Computed values

At the HSE06 level, La3OsO7 in Cmcm shows a theoretical smallest direct band-gap energy Eg,dir of 2.46 eV.
At the r²SCAN+U level, tetragonal Tl2Ni2O5 in P4/mmm shows a Ni–O nearest-neighbor distance of 1.93 Å and a Tl–O nearest-neighbor distance of 2.38 Å.
At the r2SCAN level, orthorhombic LaRuIn in Pnma shows a number of electrons in occupied 5s states per In atom of 1.1, an occupied In 5s band center relative to the Fermi level of -5.88 eV, a number of electrons in occupied 5p states per In atom of 1.9 and an occupied In 5p band center relative to the Fermi level of -2.61 eV.
At the r2SCAN level, CaRh6SiP3 in P-6m2 shows a plasma frequency ωp of 3.00 eV, a √⟨v_F²⟩ of 3.32 ×10⁵ m/s, a ρ0λ product of 19.7 ×10⁻¹⁶ Ω m², a plasma frequency along the direction where it is lowest of 2.70 eV, an ωp,max of 3.14 eV and a ρλ along the most favorable axis of 18.5 ×10⁻¹⁶ Ω m².